Simulation summary

* Ga-Zn-O in the amorphous phase (Ga:Zn at. ratio 1:5), Zn atom (neighbours O at 1.94, 1.95 and 2.00 Å; nearest metal Zn at 2.51 Å; 2.19 Å from the defect) at an O vacancy holding one H (charge 0; as H on metal; the missing O was bonded to 5 Zn; nearest metals Zn at 2.0 Å, Zn at 2.2 Å, Zn at 2.2 Å, Zn at 2.4 Å and Zn at 2.5 Å): LAK on r2SCAN geometries (remark: not checked against measurements; a learned potential made the glass; it may ionize in a larger cell; the isotropic part lacks core polarization; this form is never the stable one in HSE06) isotropic ⁶⁷Zn hyperfine coupling 223 MHz, principal ⁶⁷Zn hyperfine value (smallest in size) 210 MHz, principal ⁶⁷Zn hyperfine value (middle in size) 214 MHz, principal ⁶⁷Zn hyperfine value (largest in size) 243 MHz
* amorphous Ga-Zn oxide (Ga:Zn = 2:1), Zn atom (neighbours O at 1.87, 1.95, 1.97 and 2.04 Å; nearest metal Ga at 2.95 Å; 4.42 Å from the defect) at an O vacancy holding one H (charge 0; as H on metal; the missing O was bonded to 3 Ga; nearest metals Ga at 1.7 Å, Ga at 2.0 Å, Ga at 2.0 Å, Zn at 3.5 Å and Ga at 3.5 Å): LAK on r2SCAN geometries (remark: not checked against measurements; a learned potential made the glass; the isotropic part lacks core polarization; this form is never the stable one in HSE06) isotropic ⁶⁷Zn hyperfine coupling 16.3 MHz, principal ⁶⁷Zn hyperfine value (smallest in size) 15.3 MHz, principal ⁶⁷Zn hyperfine value (middle in size) 15.8 MHz, principal ⁶⁷Zn hyperfine value (largest in size) 17.9 MHz
* In-Ga-Zn oxide (amorphous, 2:3:1 metal atomic ratio), Zn atom (neighbours O at 1.97, 2.01, 2.02 and 2.24 Å; nearest metal Ga at 2.97 Å; 2.05 Å from the defect) at an O vacancy holding one H (charge 0; as H on metal; the missing O was bonded to 1 In, 2 Ga and 1 Zn; nearest metals Ga at 1.9 Å, Zn at 2.1 Å, Ga at 2.5 Å, In at 2.7 Å and Ga at 3.3 Å): HSE06 on r2SCAN geometries (remark: not checked against measurements; a learned potential made the glass; it may ionize in a larger cell; the isotropic part lacks core polarization; this form is never the stable one in HSE06) isotropic ⁶⁷Zn hyperfine coupling 163 MHz, principal ⁶⁷Zn hyperfine value (smallest in size) 157 MHz, principal ⁶⁷Zn hyperfine value (middle in size) 159 MHz, principal ⁶⁷Zn hyperfine value (largest in size) 173 MHz
* Ga-Zn-O in the amorphous phase (Ga:Zn at. ratio 1:2), Zn atom (neighbours O at 1.93 and 1.97 Å; H at 1.64 Å; nearest metal Zn at 2.78 Å; 1.58 Å from the defect) at an O vacancy holding one H (charge 0; as H on metal; the missing O was bonded to 4 Zn; nearest metals Zn at 1.5 Å, Zn at 1.6 Å, Zn at 1.8 Å, Zn at 2.4 Å and Zn at 3.5 Å): HSE06 on r2SCAN geometries (remark: not checked against measurements; a learned potential made the glass; the isotropic part lacks core polarization; this form is never the stable one in HSE06) isotropic ⁶⁷Zn hyperfine coupling -25.0 MHz, principal ⁶⁷Zn hyperfine value (smallest in size) -11.2 MHz, principal ⁶⁷Zn hyperfine value (middle in size) -29.7 MHz, principal ⁶⁷Zn hyperfine value (largest in size) -34.0 MHz